Computed values

Sr2ScSbO6 in P21/c; r²SCAN; optical dielectric constant: 3.90; ε_ionic: 15.5; refractive index: 1.97; double refraction: 0.009; reflectance in the transparent region below the gap: 0.107; electronic contribution to the polarizability: 15.3 Å³ per formula unit
Ta3B4 in Immm; r²SCAN; D(E_F) with spin-orbit interaction: 0.24 per eV per atom; E_coh with spin-orbit coupling: 7.58 eV atom⁻¹